Computed values

cubic Y₂O₃ (space group Ia3̄), Al–Ca complex (Al_{Y}–Ca_{Y}), charge 0, spin 1/2, on the Y site with 6 O at a mean 2.28 Å and the Y site with 6 O at a mean 2.28 Å, about C1 symmetry, nucleus: Y with 6 O at 2.22 to 2.40 Å, 2.22 Å from the atom with the most spin by PBEsol on HSE06 geometries (remark: a lower, rearranged state exists; the isotropic part lacks core polarization) => isotropic HFCC of ⁸⁹Y 7.79 MHz, Y-89 axial HFCC b (A∥ = a_iso + 2b) 0.14 MHz